{"formula": "Hg₅SSeTe₃", "sg": "R3m", "case": "+2% uniaxial strain along [0001], other dimensions held", "xc": "SOGGA", "minimum optical phonon frequency ω_min at the Γ point (imaginary modes negative) [1/cm]": 16.17}
{"formula": "Ra₂CdSeO₆", "sg": "Fm3̄m", "xc": "r2SCAN", "minimum optical phonon frequency ω_min at the Γ point (imaginary modes negative) [1/cm]": 99.91}
{"formula": "AgCd₂GaO₄", "sg": "I4̄2m", "xc": "MACE-MPA-0 (machine-learned potential)", "minimum optical phonon frequency ω_min at the Γ point (imaginary modes negative) [1/cm]": 42.43}
{"formula": "LiCaRuGa₃", "sg": "R3m", "xc": "r2SCAN", "minimum optical phonon frequency ω_min at the Γ point (imaginary modes negative) [1/cm]": 114.5}